DFT results

[PET-OMAD-S (machine-learned potential)] Cu₃TaTe₄ (P4̄3m): lowest optical phonon at the zone centre (negative if imaginary) = 53.48 cm⁻¹
[PET-MAD-S 1.6 (machine-learned potential)] cubic KNbO₃: lowest optical phonon at the zone centre (negative if imaginary) = -208.2 cm⁻¹
[PBE] HgPbSe₂ (P3m1): lowest optical phonon at the zone centre (negative if imaginary) = 13.07 cm⁻¹
[r²SCAN] Ag2S (Pn-3m): lowest optical phonon at the zone centre (negative if imaginary) = 11.33 cm⁻¹
[r²SCAN] WC-type NV: lowest optical phonon at the zone centre (negative if imaginary) = 556.9 cm⁻¹
[PBEsol] Hg₂Te₃Zn (C2): lowest optical phonon at the zone centre (negative if imaginary) = 27.04 cm⁻¹
[WC] ordered Ta₀.₅Nb₀.₅C (P4/mmm), under uniaxial strain of -0.75% in the [110] direction: lowest optical phonon at the zone centre (negative if imaginary) = 179.2 cm⁻¹
[PET-MAD-S 1.6 (machine-learned potential)] SiTi (Fm-3m), -0.5% biaxial strain in the (001) plane: lowest optical phonon at the zone centre (negative if imaginary) = 420.1 cm⁻¹
[PET-MAD-S 1.6 (machine-learned potential)] InPPt₂Y (P4/nmm): lowest optical phonon at the zone centre (negative if imaginary) = -37.20 cm⁻¹
[PET-OMAD-S (machine-learned potential)] AlBaSi (P6̄m2), (0001) plane strained biaxially by -1.5%: lowest optical phonon at the zone centre (negative if imaginary) = 97.65 cm⁻¹
[PBEsol] AlGa₂InS₆ (R3): lowest optical phonon at the zone centre (negative if imaginary) = 74.53 cm⁻¹
[PBE] NiRb₂Te₂ (Immm), under uniaxial strain of +2% in the [010] direction: lowest optical phonon at the zone centre (negative if imaginary) = 37.16 cm⁻¹
[PBE+D4] ordered In₀.₅Ga₀.₅S (P6̄m2): lowest optical phonon at the zone centre (negative if imaginary) = 17.36 cm⁻¹
[GFN1-xTB (tight binding)] CuPt-ordered Ga₀.₅Al₀.₅As, under uniaxial strain of -1.5% in the [0001] direction: lowest optical phonon at the zone centre (negative if imaginary) = 41.62 cm⁻¹
[SevenNet-l3i5 (machine-learned potential)] ordered MgS₀.₅Se₀.₅ (P6₃mc): lowest optical phonon at the zone centre (negative if imaginary) = 44.46 cm⁻¹
[LDA] AuCu₂ (P3̄m1), under uniaxial strain of -3% in the [0001] direction, other dimensions fixed: lowest optical phonon at the zone centre (negative if imaginary) = 89.78 cm⁻¹